## Zr2Ru3In in P4/mmm, gold at the ruthenium position (next to 6 Ru and 8 Zr), 1 in 12
DFT-HSE06 results
density of electronic states g(E) within roughly 0.4 eV on either side of the Fermi level: 0.236 states/eV per atom

## In3AlP2As2 in Amm2, mercury at the indium position (site 1 of 2), 8.33% Hg
DFT-r2SCAN results
a: 4.131 Å
lattice parameter b: 8.353 Å
unit-cell parameter c: 11.85 Å
average distance from the dopant site to its 4 nearest neighbors: 2.593 Å
volume change per atom: -0.197 %

## MgPbSSe in P2/m, neutral sulfur vacancy defect, 32-atom cell, from the pure elements
vdW-DF-C09 results
remark: doubtful: it includes the strain energy of another functional's geometry
energy of formation: 3.1 eV

## Sr2MgS3(10-10) slab in P-3m1, 3.5 Å film
DFT-HSE06 results
valence band maximum below the vacuum level: 4.1 eV

## ScPt4Al3 in R-3m, neutral antisite platinum on the scandium sublattice, 32-atom cell
optB88-vdW results
density of electronic states g(E) within roughly 0.4 eV on either side of the Fermi level: 0.320 states/eV per atom

## ZrRhSb in F-43m, Hf substituting for Zr, 1 in 8
DFT-HSE06 results
calculated widest DOS gap near the Fermi level EF: 1.580 eV
calculated occupied-unoccupied gap: 1.580 eV

## Ru2NiAl3(101) slab in P4/mmm, 8.4 Å film
DFT-r2SCAN results
work function Φ: 4.0 eV

## Y4N2STe2 in C2/m
HSEsol+SOC results
effective mass of electrons: 0.60 mₑ

## LiCrBr4 in P2/m, sheet, 3 layers
vdW-DF-C09 results
valence band maximum below the vacuum level: 6.0 eV

## Mg5RhAg in P4/mmm, neutral interstitial silver, 28-atom cell, from the pure elements
DFT-HSE06 results
remark: doubtful: it includes the strain energy of another functional's geometry
energy of formation: -0.7 eV

## Al7BSb8 in Imm2
PET-OMat-S (machine-learned potential) results
longitudinal sound velocity vl (polycrystalline): 4.262 km/s
isotropic aggregate VS: 2.200 km/s
elastic Debye temperature θD: 235.5 K

## BaMgPdAl(11-20) slab in R3m, 8.9 Å film
DFT-HSE06 results
calculated electronic band gap: 0.0 eV

## Sr2TaO4(100) slab in I4/mmm, 10.0 Å film
DFT-r2SCAN results
specific surface energy: 1.0 J m-2

## VWMoPd in I4mm
DFT-HSE06 results
calculated electronic band gap: 0.0 eV

## α-cristobalite germanium dioxide, silver at the germanium position, 1 in 8
OFR2 results
calculated widest DOS gap near the Fermi level EF: 1.620 eV
calculated occupied-unoccupied gap: 0.000 eV
measured: undoped GeO2 (rutile, P42/mnm): band gap 4.68 eV

## BaZn2O3 in Immm
GAM results
formation energy per atom: -1.6 eV per atom

## Nb2Pt, slab cut parallel to the (101) plane, about 12 Å thick
HSE12s results
work function Φ: 4.3 eV

## Y2PtSi, slab cut parallel to the (001) plane, about 7 Å thick (on the ordered crystal's own axes), with La for the outermost Y
DFT-HSE06 results
calculated electronic band gap: 0.0 eV

## InGaSe2 in Imm2, sheet, 2 layers
r²SCAN+D3(BJ) results
valence band maximum below the vacuum level: 5.8 eV

## TaNb9 in P4/mmm, (101) surface, 9.6 Å film
HISS results
calculated electronic band gap: 0.0 eV

## ScSeCl in Pmmn, two-dimensional (2D) nanosheet, 2 layers
rVV10 results
directionally averaged hole effective mass (harmonic mean): 0.351 mₑ

## BaYAgS2Se in Cmcm, neutral Ba vacancy, 36-atom cell, from the pure elements
DFT-HSE06 results
remark: doubtful: it includes the strain energy of another functional's geometry
energy of formation: 7.0 eV

## SrZrSe3 (strontium zirconium selenide) in Pnma, (010) surface, 3.9 Å film
r²SCAN+D3(BJ) results
remark: doubtful: it includes the strain energy of another functional's geometry
specific surface energy: 0.5 J m-2

## LaCoO3 (lanthanum cobaltite) in Pnma, (001) surface, 10.8 Å film
DFT-PBEsol results
remark: doubtful
specific surface energy: 1.2 J m-2